compound & symmetry & case & functional & remark & result \\
\hline
monoclinic hafnium(IV) oxide & - & Al replacing Hf next to Nb replacing Hf, in its lowest form at each charge & DFT-HSE06 & not checked against measurements & relaxation volume in charge state 0 -8.4 Å3; slope of the defect formation energy versus biaxial strain in the (001) plane (tensile positive) for charge state 0 253 meV/%; strain coefficient of the formation energy for uniaxial stress along [100], tension positive, charge state q = 0 63 meV/% \\
Hf0.5Zr0.5O2 in the antipolar Pbca structure with a cation-site Ti doping level of 12.5% & - & clamped to the polar phase's (111) plane at +2% biaxial strain, in its own lowest orientation, one quasi-random Hf14Zr14Ti4O64 cell & HSE06 on r2SCAN+rVV10 geometries & not checked against measurements & energy referenced to the polar Pca21 film 30.1 meV per formula unit \\
GaN(0001) with OH (θ = 3/4) and H2O (θ = 1/4) coadsorbed on separate top-layer Ga atoms & - & C atom (in C2H6In; bonded to 3 H and In; one of 2 alike) of the adsorbed product of the step O-H* + InMe3 → O-InMe2* + CH4, coverage 0.95 per nm² & r2SCAN ΔSCF on r2SCAN+rVV10 geometries & not checked against measurements; the slab has an unscreened polarization field; the surface is metastable, as it has a lower form; the product may have lower forms & C 1s core-level shift relative to C bonded to 3 H and In in gas-phase InMe3 -0.78 eV; initial-state C 1s chemical shift relative to C bonded to 3 H and In in gaseous trimethylindium (InMe3) 0.27 eV; ΔEFS(C 1s) relative to C bonded to 3 H and In in gaseous InMe3 -1.05 eV \\
β-Ga2O3 & C2/m & Mo on Ga's site, on the Ga site with 4 O neighbours at a mean 1.84 Å, net spin 0 μB at charge +3 and 1 μB at charge +2, in a metastable form at charge +2 & DFT-r2SCAN & such values missed their lab check & relaxation energy in charge state +3, from the equilibrium geometry of charge state +2 1.14 eV; Huang–Rhys factor in charge state +3, starting from the geometry of charge state +2 41; effective mode energy in charge state +3, one-dimensional +3/+2 configuration coordinate 23 meV; relaxation energy in charge state +2, from the equilibrium geometry of charge state +3 1.19 eV; Huang–Rhys factor in charge state +2, starting from the geometry of charge state +3 42; effective mode energy in charge state +2, one-dimensional +3/+2 configuration coordinate 24 meV \\
the gas-phase protolysis Zr(OH)2Cl2 + H2O → Zr(OH)3Cl + HCl & - & - & r2SCAN-D4//ωB97X-D3(BJ) & the same calculation in ωB97M-V missed its lab check on transition metals' reaction enthalpies & enthalpy change from reactants to products at 298 K 32.5 kJ/mol \\
a shorted capacitor of tetragonal (P42/nmc) ZrO2 (100) between RuAl(110) electrodes & - & 8 cation planes thick, clamped to the polar phase's lattice, pseudocubic indices, fourfold axis in the plane along the polar phase's long axis, CsCl-type RuAl strained to fit the film, abrupt single-domain model & r2SCAN+rVV10 & the same calculation in HSE06 missed its lab check & electron barrier height averaged over both interfaces 1.14 eV; ΦBp (mean of top and bottom interfaces) 3.49 eV \\
(0001) surface of β-Si3N4 bearing 6.0 NH2 and 6.0 NH per square nanometer & - & band of the symmetric N-C stretch of CH3 bonded to N (2 modes per cell) at the reacting site before the step N-Hf(NH2)(NMe2)2* + NH3 → N-Hf(NH2)2(NMe2)* + HNMe2 (earlier: Hf(NMe2)4 binds at N-H and loses NMe2 as HNMe2, then NH3 replaces the grafted group's NMe2 with NH2, releasing HNMe2), 1.5 nm² cell & rev-vdW-DF2 & such values missed their lab check in r2SCAN+rVV10 & ω_harm (intensity-weighted mean) 958 cm-1 \\
Sb_Ti substitutional defect in amorphous Ru50Ti50 & - & mean over sites & RPBE on r2SCAN geometries & the same calculation in r2SCAN missed its lab check; a learned potential made the glass; only 1 site gave a value; sites were chosen for an easy hop of the host's atom & difference in vacancy-mediated diffusion activation energy from Ti self-diffusion, taken as barrier difference less vacancy binding energy -0.60 eV \\
the gas-phase ion-pair formation e⁻ + MgH(NEt2) → Mg(NEt2)⁺ (rearranged) + H⁻ + e⁻ & - & - & B2GP-PLYP-D3(BJ)//ωB97X-D3(BJ) & not checked against measurements & 0 K thermochemical threshold energy 8.98 eV \\
a single Hf adatom on Ru(10-10) & - & - & r2SCAN+rVV10 & this method missed its lab check on barriers; the slab's magnetism may be an artefact & hopping barrier along the easiest diffusion direction 0.100 eV; surface migration energy by the hopping mechanism, second easiest direction 1.397 eV \\
Ir(111), with a quarter layer of O in fcc hollows (2×2) & - & O atom (in Cl3OW; bonded to W) of reacted WOCl4 (split into Cl3OW (on Ir and O) and Cl (on Ir)), coverage 0.98 per nm² & r2SCAN ΔSCF on r2SCAN+rVV10 geometries & not checked against measurements; other products may be lower & ΔBE(O 1s) vs. O bonded to W in WOCl4(g) (adsorbate-free surface work function Φ added) -2.81 eV; O 1s BE shift, initial-state part (adsorbate-free surface WF added, reference: O bonded to W in gas-phase WOCl4) -0.29 eV; O 1s BE shift due to final-state effects, referenced to O bound to W in WOCl4 vapor (WF of the adsorbate-free surface added to the BE) -2.52 eV \\
B1 magnesium monoxide & - & B replacing Mg next to an O vacancy, charge +3 & DFT-r2SCAN & such values missed their lab check, which had only other elements; the frozen core may make Mg's shifts 10 to 20% too large & initial-state Mg 2p core-level binding-energy shift relative to the perfect crystal, averaged over 2 atoms 2.4 Å from the defect center 1.67 eV; average initial-state Mg 2p core-level shift (CLS, binding-energy scale) from pristine bulk for 2 atoms in the shell 2.9 Å from the defect center, lower in value of the shell's 2 environments 1.10 eV; initial-state Mg 2p core-level shift (CLS, binding-energy scale) from pristine bulk for one atom in the shell 2.9 Å from the defect center, higher in value of the shell's 2 site classes 1.42 eV; Mg 2p binding energy shift from the defect-free crystal in the initial-state approximation, for one atom 3.6 Å from the defect centre (lower value of 2 site types at this distance) 1.25 eV; initial-state Mg 2p core-level binding energy shift relative to the pristine crystal, averaged over 2 atoms at 3.6 Å from the defect center (higher value of 2 inequivalent site types at that distance) 1.37 eV \\
first-order saddle point on the gas-phase ligand-exchange pathway from SiBr4 + AlI3 to SiBr3I + AlBrI2 & - & singlet path & ωB97X-D3(BJ) & - & Si-Br distance (breaking bond) 2.49 Å; Mayer bond order of the breaking Si–Br bond 0.69; Al-I distance (breaking bond) 2.57 Å; Mayer bond order of the breaking Al–I bond 0.79; incipient Si–I bond distance 2.71 Å; forming-bond Si-I Mayer BO 0.72 \\
amorphous In-Ga-Zn-O (In:Ga:Zn = 2:1:2) & - & O atom (bonded to 2 In, 1 Ga and 1 Zn; 3.18 Å from the defect) at an O vacancy (charge 0; the missing O was bonded to 2 In and 1 Zn; nearest metals In at 1.7 Å, In at 1.9 Å, Zn at 2.0 Å, Zn at 2.9 Å and Ga at 3.6 Å) & DFT-r2SCAN & such values missed their lab check; a learned potential made the glass & ¹⁷O C_Q 3.24 MHz; EFG tensor asymmetry 0.67 \\
AlN(0001), with NH2 on three in four of the top Al atoms and NH3 on the rest, then modified (NH2 replaced by F: 1.0 per nm²) & - & recoil ejection of F from the surface, kick along the outward normal to the F atom, which has 1 F-Al bond to the surface and lies 0.80 Å below the highest atom, 1.00 nm² cell at 0 K, one trajectory after a recoil of 9.106 eV & r2SCAN molecular dynamics & - & E⊥(F) at t = 47.51 fs 3.63 eV; E⊥(F) at t = 54.99 fs 3.35 eV \\
Cl transfer to the surface (WCl6* → WCl5* + Cl*) on the Si-terminated (112) slab of tetragonal WSi2 with a preadsorbed W layer of 18.5 atoms nm⁻² & - & 1.24 nm² cell & RPBE//rev-vdW-DF2 & this method puts whole depositions too far uphill; an adsorbed state may be short-lived; it may split as it lands; the layer is metastable & reaction energy at infinite separation of the adsorbed species -4.19 eV \\